DFT (PBEsol) predicts that As2 Ga3 Sb1 (space group C2221, no. 20) has an energy relative to the I-4m2 order of -7.243 meV/atom.
rigid-ion Morse (force field) gives MgZn2O3 (space group C222) an energy relative to the I-4m2 order of -0.180 meV/atom.
DFT (PBE) predicts that indium gallium arsenide (InGa2As3) (space group C2221, no. 20) has an energy relative to the I-4m2 order of -4.555 meV/atom.
DFT (PBEsol) predicts that Se1 Te2 Zn3 (space group I-4m2, no. 119) (ordered variant in Imm2) has an energy relative to the I-4m2 order of -0.019 meV/atom.
DFT (PBE) gives Ge1 Sc2 Te4 (space group Cccm, no. 66) (remark: doubtful: it includes the strain energy of another functional's geometry) an energy relative to the I-4m2 order of 11.56 meV/atom.
DFT-LDA gives Bi1 Ge1 Sc1 Te4 (space group Cmme, no. 67) (remark: doubtful: it includes the strain energy of another functional's geometry) an energy relative to the I-4m2 order of -7.270 meV/atom.
PBEsol+D3 gives Al3 As2 Sb1 (space group I-4m2, no. 119) (ordered variant in Imm2) (remark: doubtful: it includes the strain energy of another functional's geometry) an energy relative to the I-4m2 order of -0.085 meV/atom.
rSCAN gives yttrium scandium indium nitride (Y2ScInN4) (space group Cmme, no. 67) (remark: doubtful: it includes the strain energy of another functional's geometry) an energy relative to the I-4m2 order of -2.579 meV/atom.